Computed values

According to r2SCAN, the (21-31) surface of η-Cu2In (P63/mmc) (ending in half a plane of Cu over In) has a work function of 4.36 eV.

According to r2SCAN, Mo/Ti site exchange in Bi₂MoTi₅ (No. 139) (charge: 0) has an energy to exchange two nearby atoms of -0.14 eV.